First-principles data

Crystal	Symmetry	System	experimental value	Theory	Workfunction [eV]
(110) NaCl-type CdS surface	-	5.7 Å film	CdS (P63mc): work function = 5.01 eV	HSE06	5.25
(11-20) Cu2ScN2I surface	P-6m2	6.5 Å film	-	PBEsol	4.53